C<sub>6</sub>H<sub>6</sub>* on Ru(10-15), cell cross-section 1.35 nm^2 | rev-vdW-DF2 | work function (0.7 per nm²): 4.38 eV | mean Bader charge per adsorbate (0.7 per nm²): -0.32 e | work function (1.5 per nm²): 3.98 eV | mean Bader charge per adsorbate (1.5 per nm²): -0.39 e | work function (2.2 per nm²): 3.72 eV | mean Bader charge per adsorbate (2.2 per nm²): -0.50 e
an adlayer of atomic H on Al-terminated θ-CuAl2(001), 1.46 nm² cell | rev-vdW-DF2 | work function (21.9 per nm²): 5.85 eV | mean Bader charge per adsorbate (21.9 per nm²): -0.75 e
coherently strained V on Ir(110), 2 ML film | r²SCAN+rVV10 | work function: 3.95 eV | shortest distance from the first layer to substrate Ir: 2.63 Å | Bader charge per atom of the first layer: 0.68 e | magnitude of the top layer's Hirshfeld spin moment per atom: 1.60 μB | top layer's d-band centre relative to the Fermi level: 0.65 eV
NiSi (Pnma, #62), self-supporting film (orientation (001), thickness 0.84 nm), 12 atomic layers, Si termination top and bottom, bulk-truncated d<sub>12</sub>(Si–Ni) = 0.59 Å, ordered Cl adatoms (5.9 nm⁻²) on the top face only | RPBE on rescaled r²SCAN geometries (remark: this method missed its lab check on elements' work functions) | work function (mean of the top and bottom faces): 4.77 eV
Ru2Si (Pnma), free-standing 0.62 nm thick (001) film, 10 atomic layers, both faces Si-terminated and cut 0.24 Å above the next Ru layer | r²SCAN (remark: this method missed its lab check on elements' work functions) | work function: 4.50 eV
adlayer of Cp on Si-terminated tetragonal WSi2(112), cell cross-section 1.24 nm^2 | rev-vdW-DF2 (remark: the surface itself rearranges; a forced packing, past saturation) | work function (5.6 per nm²): 4.05 eV | mean Bader charge per adsorbate (5.6 per nm²): -0.86 e | work function (6.4 per nm²): 3.88 eV | mean Bader charge per adsorbate (6.4 per nm²): -0.68 e
adlayer of CoCp on Co/Si-terminated CoSi2(110), cell cross-section 1.21 nm^2 | rev-vdW-DF2 (remark: lies above a mixture of thinner and denser layers in rev-vdW-DF2) | work function (4.1 per nm²): 4.38 eV | mean Bader charge per adsorbate (4.1 per nm²): -0.62 e
pseudomorphic Rh film on the bare MgO(100) surface, 3 ML film | r²SCAN+rVV10 | work function: 4.92 eV | shortest distance from the first layer to substrate O: 2.22 Å | Bader charge per atom of the first layer: -0.15 e | magnitude of the top layer's Hirshfeld spin moment per atom: 0.15 μB | top layer's d-band centre relative to the Fermi level: -1.55 eV
Al<sub>3</sub>Sc (Pm-3m, #221), self-supporting film (orientation (110), thickness 0.43 nm), atomic layers: 3, termination: Al on both faces | PBEsol on rescaled r²SCAN geometries (remark: this method missed its lab check on elements' work functions) | work function: 4.29 eV
Rh (Fm-3m, #225), self-supporting film (orientation (110), thickness 0.4 nm), 3 ML thick | r²SCAN (remark: this method missed its lab check on elements' work functions; magnetic here, unlike the bulk, perhaps spuriously) | work function: 4.29 eV
Al(110) surface carrying 2.2 adsorbed oxygen atoms per nm², with no termination before adsorption, 0.90 nm^2 surface supercell | r²SCAN+rVV10 (remark: this method missed its lab check on level shifts) | work function: 4.07 eV | change in work function from the unmodified surface: -0.10 eV
coherent V/Co(100) film-substrate system with V strained to an fcc Co substrate, 1 monolayer | r²SCAN+rVV10 (remark: the program warned about an electronic state) | work function: 5.27 eV | shortest distance from the first layer to substrate Co: 2.58 Å | Bader charge per atom of the first layer: 0.33 e | magnitude of the top layer's Hirshfeld spin moment per atom: 0.10 μB | top layer's d-band centre relative to the Fermi level: 0.54 eV
AlCl* on Mo(321), cell cross-section 1.11 nm^2 | rev-vdW-DF2 | work function (3.6 per nm²): 4.43 eV | mean Bader charge per adsorbate (3.6 per nm²): 0.08 e | work function (5.4 per nm²): 5.26 eV | mean Bader charge per adsorbate (5.4 per nm²): 0.18 e
adsorption layer of CO on the molybdenum/nitrogen-terminated (001) facet of beta-phase Mo<sub>2</sub>N, cell cross-section 1.08 nm^2 | rev-vdW-DF2 | work function (13.0 per nm²): 5.96 eV | mean Bader charge per adsorbate (13.0 per nm²): -0.42 e
coherently strained Mo on Al(111), 1 monolayer | r²SCAN+rVV10 | work function: 5.50 eV | shortest distance from the first layer to substrate Al: 2.70 Å | magnitude of the top layer's Hirshfeld spin moment per atom: 0.00 μB | top layer's d-band centre relative to the Fermi level: -0.01 eV
lone Na atom on free-standing graphene with a single C vacancy, strained by +6% biaxially, adsorption site, 71-atom periodic sheet | r²SCAN+rVV10 | work function (on the atom's side): 4.06 eV
coherently strained Zn on Mg(0001), 3 ML film | r²SCAN+rVV10 | work function: 4.20 eV | shortest distance from the first layer to substrate Mg: 2.82 Å | magnitude of the top layer's Hirshfeld spin moment per atom: 0.00 μB
an adlayer of NH on Si-terminated TiSi(210) (axes b < c < a), 0.97 nm² cell | rev-vdW-DF2 | work function (8.2 per nm²): 2.79 eV | mean Bader charge per adsorbate (8.2 per nm²): -1.37 e | work function (9.2 per nm²): 2.75 eV | mean Bader charge per adsorbate (9.2 per nm²): -1.35 e | work function (10.3 per nm²): 2.71 eV | mean Bader charge per adsorbate (10.3 per nm²): -1.34 e
coherently strained Os on Ti(0001), 2 ML film | r²SCAN+rVV10 (remark: the slab's magnetism may be an artefact) | work function: 5.07 eV | shortest distance from the first layer to substrate Ti: 2.58 Å | magnitude of the top layer's Hirshfeld spin moment per atom: 0.00 μB | top layer's d-band centre relative to the Fermi level: -1.48 eV
coherently strained Rh on Fe(110), 2 ML film | r²SCAN+rVV10 | work function: 5.36 eV | shortest distance from the first layer to substrate Fe: 2.55 Å | Bader charge per atom of the first layer: -0.17 e | magnitude of the top layer's Hirshfeld spin moment per atom: 0.56 μB | top layer's d-band centre relative to the Fermi level: -2.10 eV
Cl adatoms on the Ni-terminated (100) surface of δ-Ni<sub>2</sub>Si (axes b < a < c), cell cross-section 1.05 nm^2 | rev-vdW-DF2 (remark: the surface itself rearranges) | work function (9.6 per nm²): 5.83 eV | mean Bader charge per adsorbate (9.6 per nm²): -0.53 e
NH<sub>3</sub>* on Ni(111), cell cross-section 0.85 nm^2 | rev-vdW-DF2 | work function (4.7 per nm²): 2.63 eV | mean Bader charge per adsorbate (4.7 per nm²): 0.03 e | work function (5.9 per nm²): 2.52 eV | mean Bader charge per adsorbate (5.9 per nm²): -0.01 e
layer of atomically adsorbed nitrogen on the Si termination of ZrSi<sub>2</sub>(021) (axis convention c < a < b), cell cross-section 0.92 nm^2 | rev-vdW-DF2 (remark: the surface itself rearranges; lies above a mixture of thinner and denser layers in rev-vdW-DF2; may be far too high, as forms that rebuild the surface were set aside) | work function (13.1 per nm²): 4.66 eV | mean Bader charge per adsorbate (13.1 per nm²): -2.07 e
coherently strained Ir on Ag(110), 1 monolayer | r²SCAN+rVV10 | work function: 5.14 eV | shortest distance from the first layer to substrate Ag: 2.70 Å | Bader charge per atom of the first layer: -0.20 e | magnitude of the top layer's Hirshfeld spin moment per atom: 1.22 μB | top layer's d-band centre relative to the Fermi level: -1.42 eV
layer of atomically adsorbed chlorine on the (110) face of tetragonal MoSi<sub>2</sub> terminated by molybdenum and silicon, cell cross-section 1.25 nm^2 | rev-vdW-DF2 | work function (0.8 per nm²): 4.86 eV | mean Bader charge per adsorbate (0.8 per nm²): -0.56 e | work function (3.2 per nm²): 5.84 eV | mean Bader charge per adsorbate (3.2 per nm²): -0.52 e | work function (5.6 per nm²): 6.50 eV | mean Bader charge per adsorbate (5.6 per nm²): -0.49 e
coherently strained V on Rh(100), 2 ML film | r²SCAN+rVV10 | work function: 3.68 eV | shortest distance from the first layer to substrate Rh: 2.58 Å | magnitude of the top layer's Hirshfeld spin moment per atom: 2.12 μB | top layer's d-band centre relative to the Fermi level: 0.47 eV
H adsorbed on clean TiN(100), coverage 16.8 nm⁻², 0.71 nm^2 surface supercell | rev-vdW-DF2//r²SCAN+rVV10 (remark: a rebuilt layer, which a real surface needn't reach) | work function: 3.73 eV | change in work function from the unmodified surface: 0.54 eV
coherently strained Ru on Ir(110), 1 monolayer | r²SCAN+rVV10 | work function: 4.42 eV | shortest distance from the first layer to substrate Ir: 2.57 Å | Bader charge per atom of the first layer: 0.21 e | magnitude of the top layer's Hirshfeld spin moment per atom: 0.77 μB | top layer's d-band centre relative to the Fermi level: -1.61 eV
IrAl (Pm-3m, #221), unsupported nanowire of diameter 0.8 nm with its axis along [110], made, 16 atoms/cell, cell formula Al<sub>8</sub>Ir<sub>8</sub> | PBEsol on rescaled r²SCAN geometries (remark: this method missed its lab check on elements' work functions) | work function: 4.52 eV
coherently strained Ti on Fe(100), 2 ML film | r²SCAN+rVV10 | work function: 4.17 eV | shortest distance from the first layer to substrate Fe: 2.64 Å | Bader charge per atom of the first layer: 0.76 e | magnitude of the top layer's Hirshfeld spin moment per atom: 1.01 μB | top layer's d-band centre relative to the Fermi level: 1.29 eV
bare W(110), inhibitor layer of N,N-dimethylaniline (bound by PhNMe2 → C8H10N* + ½ H2), 1.48 nm² cell, 0.7 molecules per nm² | r²SCAN+rVV10 | work function: 3.83 eV
NH<sub>2</sub> adlayer on the Al-terminated Al<sub>3</sub>Ti(110) surface, cell cross-section 1.4 nm^2 | rev-vdW-DF2 | work function (0.7 per nm²): 3.96 eV | mean Bader charge per adsorbate (0.7 per nm²): -0.90 e | work function (2.9 per nm²): 3.11 eV | mean Bader charge per adsorbate (2.9 per nm²): -0.92 e | work function (4.3 per nm²): 2.65 eV | mean Bader charge per adsorbate (4.3 per nm²): -0.94 e